{"formula": "TaHf2S3Te3", "sg": "Cm", "case": "free-standing 2D crystal, 1 layer", "xc": "r²SCAN+D3(BJ)", "cleavage energy [J m⁻²]": 0.34}
{"formula": "SnPb2Br6", "sg": "R-3m", "case": "neutral Sn vacancy (V_Sn), 36-atom cell", "xc": "SCAN+rVV10", "calculated max. energy gap near E_F [eV]": 1.406, "calculated electronic gap between occupied and empty levels [eV]": 1.406}
{"formula": "RuNi4Al5", "sg": "P4/mmm", "case": "(110) surface, 8.3 Å film", "xc": "r2SCAN", "avg. NN distance r_NN [Å]": 2.441, "z_max − z_min of the slab's atomic positions [Å]": 6.379, "minimum interatomic distance [Å]": 2.366}
{"formula": "Ga2Ni2Sr", "case": "(101) slab, about 12 Å thick (on the ordered crystal's own axes), with In for the outermost Ga", "xc": "PBEsol", "avg. NN distance r_NN [Å]": 2.478, "thickness between the outermost atoms [Å]": 11.30, "nearest-neighbor distance between a substituted site and the rest of the film [Å]": 2.459}